{"compound": "α-cristobalite SiO₂(101) surface with 4.9 single silanol groups per nm²", "system": "band of the O-H stretch of weakly hydrogen-bonded OH bonded to Si (one mode per cell) at the reacting site before the step O-HfBr3* + H2S → O-HfBr2(SH)* + HBr (earlier: HfBr4 binds at O-H and loses Br as HBr), 1.6 nm² cell", "method": "HSE06-D3(BJ)", "remark": "such values missed their lab check in r2SCAN+rVV10", "harmonic wavenumber [cm-1]": 3690}